Simulation summary

Sn(NMe2)4 adsorbed on amorphous HfO2 with 6.7 F per nm², coverage 0.84 per nm², intact; r2SCAN+rVV10 (remark: one small patch, and a learned potential made the glass; the surface is metastable, as it has a lower form); net atoms-in-molecules (Bader) charge on the adsorbate: 0.18 e; vacuum level shift ΔE_vac due to adsorption: -1.35 eV
wurtzite AlN, defect pair of B on the Al site and a vacant N site, net spin 1 μB at charge 0 and 0 μB at charge -1; r2SCAN (remark: a lower electronic state was found; such energies were too low in their lab check); vertical absorption energy for exciting an electron from the defect at charge -1 to the conduction band: 2.48 eV; vertical optical emission energy, defect to valence band, charge -1 before capture: 2.42 eV
silylated SiO2 (α-cristobalite, (101) face) with 2.4 –OSi(CH₃)₃ and 2.4 residual OH per nm², C atom (in a molecule with no bond to the surface; bonded to 3 H and C) of intact adsorbed BuNH2, coverage 0.61 per nm²; PBEsol ΔSCF on r2SCAN+rVV10 geometries (remark: not checked against measurements; one of several forms of this termination); core-level C 1s binding-energy shift (relative to C bonded to 3 H and C in gaseous BuNH2): -0.53 eV
gaseous GaH3(NH3), name: amminetrihydridogallium; binary-encounter-Bethe (BEB) theory on Hartree-Fock orbitals with an ωB97M-V threshold (remark: this method missed its lab check); peak electron-impact total ionization cross section (TICS): 7.52 Å²
clean (110) surface of RuAl, C atom (bonded to H and 2 C, and to Ru of the surface; one of 2 alike) of intact adsorbed RuCp2, coverage 1.00 per nm²; r2SCAN on r2SCAN+rVV10 geometries (remark: partly dissociated, with a bond stretched by over 18%; at best metastable, as a reacted form is lower); C Bader charge (ground state): -0.12 e; QTAIM charge of C in the presence of the core hole, including the hole's charge: -1.12 e; core-hole-induced increase in the adsorbate's Bader electron count (overestimates CT): 0.91
reaction SiH4* + F* → SiH3* + HF* on Si-terminated IrSi(011) (axes b < a < c) precovered with 5.1 F per nm², 1.57 nm² cell; optB88-vdW//rev-vdW-DF2 (remark: the same calculation in rev-vdW-DF2 missed its lab check on clean surfaces' barriers; the barrier may be too high, as the path starts above the reactants' lowest state; DFT didn't follow the whole path); activation energy of the reverse reaction from the separately adsorbed products: 2.16 eV
cubic Y2O3, defect pair of N on the O site and Si on the Y site, charge +3, spin 1/2, on the Y site with 6 O at a mean 2.28 Å, about C1 symmetry, nucleus: O with 3 Y at 2.17 to 2.19 Å, 2.99 Å from the atom with the most spin; r2SCAN on HSE06 geometries; electric quadrupole interaction constant eQV_zz/h of O-17: 1.12 MHz; atomic spin population (Voronoi partitioning): 0.029 electrons
GaN in the zinc blende structure with calcium occupying 18.8% of the cation sites and compensating vacancies at 6.25% of the nitrogen sites, stress-free, one quasi-random Ga39Ca9N45 cell; r2SCAN+rVV10 (remark: not checked against measurements); a lattice parameter: 4.615 Å
monoclinic ZrO2 in P21/c, Ir on Zr's site, charge +1, spin 1, about C1 symmetry, nucleus: O with 1 Ir at 1.98 Å and 3 Zr at 2.22 to 2.39 Å, 1.98 Å from the atom with the most spin; r2SCAN on HSE06 geometries (remark: the ground state is unsure); electric quadrupole interaction constant eQV_zz/h of O-17: -3.90 MHz; atomic spin population (Voronoi partitioning): 0.152 electrons
cubic CdTe, defect pair of a vacant Te site and interstitial H, in its lowest form at each charge; DD-r2SCAN (remark: not checked against measurements); charge-state transition level (−1/+1) referenced to the VBM: 1.49 eV; dε(+1/-1)/dP, referenced to the VBM: -124 meV/GPa; pressure coefficient of EC − ε(+1/-1): 207 meV/GPa
SiI2* dissociation to SiI* + I* over Si-precovered, Si-terminated NbSi2(10-12) (15.6 adatoms/nm²), 1.53 nm² cell; RPBE//rev-vdW-DF2 (remark: not checked against measurements; the surface itself rearranges; the layer rearranges into a lower form than its reference; an adsorbed state may be short-lived; the layer has a lower arrangement that the search missed; the layer is metastable); reaction energy for separately adsorbed reactants and products: -0.55 eV
O vacancy near the interface of amorphous HfO2 on monolayer MoS2, 1.6 Å into the amorphous HfO2 from interface 2, at a site bonded to 3 Hf; TASK (remark: one site in one model; shallow levels aren't counted; the defect moves or rebonds away from this site; a lower structure may be missing); most stable charge state from VBM to CBM of ML MoS2: 2 e